K2BiRuO6 (Fm-3m) / r2SCAN meta-GGA (remark: doubtful: two programs disagree under PBEsol) / B_0 56 GPa
Sn2Zn2SeTe3 (No. 156) / PBE0 / calculated lowest direct bandgap 1.863 eV
MgHF (Ima2) / DFT (PBEsol) / formation energy -1.9 eV per atom
ScHf2In3 (No. 65) / r2SCAN meta-GGA / calculated E_g 0.0 eV
Ti3MoCoAl5 (No. 99) / DFT (PBEsol) / atomic volume 15 Å^3/atom
NiPtO4 (No. 164), -3% uniaxial deformation along [0001] / rVV10 / calculated lowest direct bandgap 0.535 eV
Sr3V2O8 (No. 5), (001) plane strained biaxially by +1.6% / DFT (PBEsol) (remark: doubtful) / electron effective mass 2.04 mₑ
LaY3Hf4O14 (No. 166), under biaxial strain of -1.5% in the (0001) plane, other dimensions fixed / DFT (PBEsol) / electron effective mass 0.67 mₑ
C4H9Cl2F3O3PSeSb (No. 14) / r2SCAN+D3(BJ) (remark: without LO-TO splitting) / highest phonon wavenumber at q = 0 (without LO–TO splitting) 3171 1/cm
Ba2TiOS3 (No. 71), at the lattice parameters of Ba2HfOS3 / DFT (PBEsol) / B_0 50 GPa
AgRh2CoAl4 (No. 166) / DFT (PBEsol) / formation energy -0.7 eV per atom
Sr2CdGeN (No. 11), (001) plane strained biaxially by -3% / r2SCAN meta-GGA / unit cell dimension a 7.363 Å / b-axis lattice constant 3.722 Å / unit-cell parameter c 9.172 Å / crystal density 5.170 g/cm3 / mean NN distance 2.407 Å / d_min(Cd–first shell) 2.155 Å